TiP-type MoC by DFT (PBEsol) => DOS within ~0.4 eV of E_F 0.398 states/eV per atom
Nb3VW3 in Cm by DFT (r2SCAN) (remark: doubtful: it includes the strain energy of another functional's geometry) => formation energy referenced to the R-3m phases of V4W3 and Nb4W3 24.22 meV atom⁻¹